Q: What does HISS give for V_O in a-SnO2 (averaged across sites, EF at the CBM, relative to half the O2 energy) (remark: a learned potential made the glass; not checked against measurements)?
A: The defect formation energy E^f[X^q] for q = +2 is 2.63 eV.

Q: What does optB88-vdW//rev-vdW-DF2 give for CH2CHCH on the Al/Rh-terminated (110) surface of RhAl at an initial Al(CH3) coverage of 5.9 nm⁻² (slab area 1.01 × 10⁻¹⁴ cm² per cell) (remark: the same calculation in rev-vdW-DF2 missed its lab check on clean surfaces; the layer rearranges into a higher form than its reference, and a lower one may exist; an adsorbed state may be short-lived)?
A: The formation energy relative to CH4(g) and H2(g) is 4.75 eV and the coverage-induced change in adsorption energy from the clean surface (positive if weaker) is 1.49 eV.

Task: estimate the RPBE//rev-vdW-DF2 result for HCOO/Ru(10-15) precovered with dmbd at a density of 1.2 nm⁻² (1.69 nm² cell, dmbd: 2,3-dimethylbutadiene) (remark: the same calculation in rev-vdW-DF2 missed its lab check on clean surfaces).
Answer: formation energy relative to H2O(g), CH4(g) and H2(g) 0.84 eV

Task: estimate the RPBE//rev-vdW-DF2 result for cyclo[C(CHCH)CH(O)CHCHCH]* on Rh(100) (remark: the same calculation in rev-vdW-DF2 missed its lab check).
Answer: formation energy relative to CH4(g), H2O(g) and H2(g) 9.39 eV

Task: estimate the RPBE//rev-vdW-DF2 result for CH adsorbed on Si-terminated NiSi2(111) precovered with 15.6 Si per nm² (1.15 nm² cell) (remark: the same calculation in rev-vdW-DF2 missed its lab check on clean surfaces; the surface itself rearranges; an adsorbed state may be short-lived).
Answer: formation energy relative to CH4(g) and H2(g) 2.47 eV and coverage-induced change in adsorption energy from the clean surface (positive if weaker) 0.32 eV

Task: estimate the DD-PBE0 result for an O vacancy in amorphous In-Sc oxide (In:Sc = 5:1) (mean over sites, Fermi level at the conduction band minimum, against ½O2) (remark: a learned potential made the glass; not checked against measurements; at some sites another trap is over 1 eV lower).
Answer: defect formation energy E^f[X^q] for q = 0 3.60 eV

Task: estimate the RPBE//rev-vdW-DF2 result for AlH(CH3) adsorbed on Al/Sc-terminated Al3Sc(111) precovered with 2.5 Me-amd per nm² (2.03 nm² cell, Me-amd: N,N'-dimethylacetamidinate) (remark: the same calculation in rev-vdW-DF2 missed its lab check on clean surfaces).
Answer: formation energy referenced to solid aluminum and CH4 gas 0.56 eV

Q: What does HSE06 give for a near-interface oxygen vacancy in the a-Al2O3/ZnO(11-20) stack (1.3 Å into the amorphous Al2O3 from interface 2, at a site bonded to 2 Al + 1 Zn, Fermi level at the VBM of ZnO, against O2 molecules) (remark: one site in one model; a lower structure may be missing; not checked against measurements)?
A: The E^f (q = +2) is -1.73 eV.

Task: estimate the RPBE//rev-vdW-DF2 result for CF3C(O)CC(CF)O adsorbed on Al/Cu-terminated θ-CuAl2 (101) slab (remark: the same calculation in rev-vdW-DF2 missed its lab check).
Answer: formation energy relative to H2O(g), CH4(g), HF(g) and H2(g) 11.22 eV

Task: estimate the r²SCAN+rVV10//rev-vdW-DF2 result for CCCHCHO adsorbed on Ir(100) (remark: the same calculation in rev-vdW-DF2 missed its lab check).
Answer: formation energy relative to CH4(g), H2O(g) and H2(g) 4.56 eV

Q: What does HSE06 give for oxygen interstitial close to the amorphous ZrO2/amorphous Al2O3 interface (in a-Al2O3, 4.9 Å from interface 1, nearest neighbours 2 Al + 1 O (q = +2) and 4 Al (q = -2), EF at the top of the a-ZrO2 valence band, vs. O2 molecules) (remark: one site in one model; includes a wider rearrangement of the stack; not checked against measurements)?
A: The E^f (q = -2) is 4.94 eV.

Task: estimate the r²SCAN+rVV10//rev-vdW-DF2 result for the SiH2CH3 adsorbate on the Si termination of NbSi2(10-12) with an existing CH3O adlayer (7.8 CH3O nm⁻²) (slab area 1.53 × 10⁻¹⁴ cm² per cell) (remark: the same calculation in rev-vdW-DF2 missed its lab check on clean surfaces; the surface itself rearranges; an adsorbed state may be short-lived).
Answer: formation energy relative to CH4(g), SiH4(g) and H2(g) 0.52 eV and coverage-induced change in adsorption energy from the clean surface (positive if weaker) 1.41 eV

Q: What does RPBE//rev-vdW-DF2 give for CH2CH2I adsorbed on the Mo(110) surface precovered with 5.3 × 10^14 Br atoms/cm² (slab area 1.12 × 10⁻¹⁴ cm² per cell) (remark: the same calculation in rev-vdW-DF2 missed its lab check on clean surfaces; the layer rearranges into a higher form than its reference, and a lower one may exist; an adsorbed state may be short-lived)?
A: The formation energy relative to CH4(g), HI(g) and H2(g) is 2.70 eV and the coverage-induced change in adsorption energy from the clean surface (positive if weaker) is 0.81 eV.

Task: estimate the r²SCAN result for a single germanium vacancy near the boundary between SiO2 and (110) Si0.75Ge0.25 pseudomorphically strained to silicon (6.5 Å deep on the Si0.75Ge0.25 side of interface 2, site with 1 Ge and 3 Si bonds, EF = E_VBM(Si0.75Ge0.25), μ from Ge) (remark: one site in one model; includes a wider rearrangement of the stack; not checked against measurements).
Answer: E^f (q = 0) 3.21 eV, E^f (q = -1) 3.47 eV and E^f (q = -2) 4.02 eV

Task: estimate the HSE06 result for O-vacancy defect near the interface between Si2N2O and Si(001) (2.3 Å from interface 1 on the amorphous Si2N2O side, bonded to 2 Si atoms, EF at the valence-band top of Si, relative to molecular O2) (remark: one site in one model; not checked against measurements).
Answer: E^f (q = 0) 5.22 eV

Q: What does HISS give for oxygen interstitial close to the amorphous Hf0.5Zr0.5O2/amorphous SiO2 interface (in a-Hf0.5Zr0.5O2, 1.2 Å from interface 1, bonded to 3 Zr when q = +1 and to 3 Zr when q = -2, EF − E_VBM(a-Hf0.5Zr0.5O2) = 0, O2 molecular reference) (remark: one site in one model; includes a wider rearrangement of the stack; the defect moves or rebonds away from this site; not converged with the cell's size; not checked against measurements)?
A: The E^f (q = +1) is 0.70 eV and the E^f (q = 0) is 1.26 eV.

Q: What does r²SCAN give for In on Hf's site near the interface of amorphous HfO2 on amorphous In2O3 (5.4 Å into the amorphous HfO2 from interface 1, at a site bonded to 7 O, Fermi level at the VBM of amorphous In2O3, against tetragonal In and hcp Hf) (remark: one site in one model; includes a wider rearrangement of the stack; not checked against measurements)?
A: The E^f (q = +1) is 7.38 eV.

Q: What does rev-vdW-DF2 give for CH3C(O)CHC(CH2)O adsorbed on Al/Cu-terminated η2-CuAl(001) (axes b < c < a) (remark: this method missed its lab check)?
A: The formation energy relative to CH4(g), H2O(g) and H2(g) is 2.71 eV.

Q: What does r²SCAN+rVV10//rev-vdW-DF2 give for SiH2OCH(CH3)2 adsorbed on the Si/Ti-terminated Ti5Si3(0001) surface (remark: the same calculation in rev-vdW-DF2 missed its lab check; run without spin, with rev-vdW-DF2's change with spin added; the program warned about an electronic state)?
A: The formation energy relative to CH4(g), H2O(g), SiH4(g) and H2(g) is -1.10 eV.

Q: What does HSE06 give for an O vacancy near the o-Hf0.5Zr0.5O2(100)/a-Al2O3 interface (4.6 Å into the orthorhombic Hf0.5Zr0.5O2 from interface 2, at a site bonded to 1 Hf + 2 Zr, Fermi level at the VBM of orthorhombic Hf0.5Zr0.5O2, against O2 molecules) (remark: one site in one model; not checked against measurements)?
A: The E^f (q = +2) is -1.20 eV, the E^f (q = +1) is 2.40 eV, the E^f (q = 0) is 6.49 eV, the E^f (q = -1) is 11.70 eV and the E^f (q = -2) is 16.77 eV.

Q: What does optB88-vdW//rev-vdW-DF2 give for Ni(iPr-amd) adsorbed on Al-terminated NiAl(100) (iPr-amd: N,N'-diisopropylacetamidinate) (remark: the same calculation in rev-vdW-DF2 missed its lab check)?
A: The formation energy taking Ni(s), CH4(g), NH3(g) and H2(g) as the reference states is 3.78 eV.

Q: What does HISS give for O_i in a-In-Ga-Zn-O (In:Ga:Zn = 1:2:1) (at a site where it rests at charge 0 as a peroxide ion, with O bonded to Ga at 1.93 Å, Zn at 1.99 Å, and O bonded to Ga at 1.84 Å, Fermi level at the conduction band minimum, against ½O2) (remark: a learned potential made the glass; not checked against measurements, and a related check on crystals missed; one site in one model)?
A: The defect formation energy E^f[X^q] for q = 0 is 0.71 eV and the defect formation energy E^f[X^q] for q = -2 is -2.45 eV.

Q: What does r²SCAN give for H interstitial close to the Si(001)/SiO2 interface (interface 1, 0.4 Å deep in a-SiO2, charge +1 with 1 O neighbours, charge -1 with 1 Si neighbours, Fermi energy at the silicon valence-band top, H2-molecule reservoir) (remark: one site in one model; not checked against measurements)?
A: The E^f (q = +1) is 0.90 eV and the E^f (q = -1) is 1.92 eV.

Q: What does RPBE//rev-vdW-DF2 give for adsorbed CHCCHCHCC on the Al-terminated ZrAl3(110) slab in the D0₂₃ structure (remark: the same calculation in rev-vdW-DF2 missed its lab check)?
A: The formation energy relative to CH4(g) and H2(g) is 9.55 eV.

Task: estimate the RPBE//rev-vdW-DF2 result for atomic C on Al–Co-terminated CoAl(110) in the presence of 6.6 adsorbed Al(CH3) per nm² (slab area 0.91 × 10⁻¹⁴ cm² per cell) (remark: the same calculation in rev-vdW-DF2 missed its lab check on clean surfaces).
Answer: formation energy relative to CH4(g) and H2(g) 2.53 eV and coverage-induced change in adsorption energy from the clean surface (positive if weaker) 0.58 eV

Task: estimate the HSE06 result for V_O near the interfaces of a HfO2/SiO2 bilayer on Si(110) (0.1 Å into the amorphous HfO2 from interface 2, the first interface of SiO2 with HfO2, at a site bonded to 2 Hf + 1 Si, Fermi level at the VBM of Si, against O2 molecules) (remark: one site in one model; a nearby site is lower; a lower state of another sort isn't counted; a lower structure may be missing; not checked against measurements).
Answer: E^f (q = +2) 5.03 eV

Task: estimate the RPBE//rev-vdW-DF2 result for Al(CH3)3F adsorbed on C-precovered (8.6 nm⁻²) Al-terminated Al3Ta(110) (slab area 1.4 × 10⁻¹⁴ cm² per cell) (remark: the same calculation in rev-vdW-DF2 missed its lab check on clean surfaces; the surface itself rearranges; the layer rearranges into a lower form than its reference; the layer has a lower arrangement that the search missed; may include a further rebuilding of the surface).
Answer: formation energy taking Al(s), CH4(g), HF(g) and H2(g) as the reference states -0.73 eV

Task: estimate the HISS result for amorphous indium zinc oxide (In:Zn = 2:1 in atomic ratio) with interstitial fluorine (site where it relaxes to a fluoride ion in the -1 charge state, d(F–Zn) = 2.16 Å, d(F–In) = 2.25, 2.35 Å, EF = EC, μ_F = ½E(F2)) (remark: a learned potential made the glass; not checked against measurements; one site in one model; includes a lasting rearrangement of the glass).
Answer: defect formation energy E^f[X^q] for q = -1 -3.55 eV

Task: estimate the HSE06 result for V_O near the SiO2/polar-face 4H-SiC interface (model 3) (2.7 Å into the amorphous SiO2 from interface 1, the Si face, (0001), of 4H-SiC against SiO2, at a site bonded to 2 Si, Fermi level at the VBM of 4H-SiC, against O2 molecules) (remark: one site in one model; not checked against measurements).
Answer: E^f (q = +2) 3.88 eV, E^f (q = +1) 5.14 eV and E^f (q = 0) 5.21 eV

Q: What does r²SCAN give for interstitial O near the interface of amorphous HfO2 on amorphous Al2O3 (4.9 Å into the amorphous Al2O3 from interface 1, bonded to 2 Al + 1 O at charge 0, bonded to 3 Al at charge -2, Fermi level at the VBM of amorphous HfO2, against O2 molecules) (remark: one site in one model; the defect moves or rebonds away from this site; not converged with the cell's size; its depth differs with its charge; not checked against measurements)?
A: The E^f (q = -1) is 2.36 eV and the E^f (q = -2) is 3.53 eV.

Task: estimate the DD-PBE0 result for the Cl-for-O substitution in amorphous Ga-Zn oxide with 5 Ga to every 1 Zn (O site, originally CN = 3 with r(O–Ga) = 1.81, 1.92 Å and r(O–Zn) = 2.02 Å, EC − EF = 0, w.r.t. ½Cl2 and ½O2) (remark: a learned potential made the glass; not checked against measurements; one site in one model).
Answer: defect formation energy E^f[X^q] for q = +1 3.20 eV

Q: What does HSE06 give for an As vacancy near the heterointerface of In0.5Al0.5As grown pseudomorphically on In0.5Ga0.5As(001) (8.1 Å into the In0.5Al0.5As from interface 2, at a site bonded to 2 Al + 2 In, Fermi level at the VBM of In0.5Ga0.5As, against grey As) (remark: one site in one model; the defect moves or rebonds away from this site; not converged with the cell's size; not checked against measurements)?
A: The E^f (q = -3) is 6.50 eV.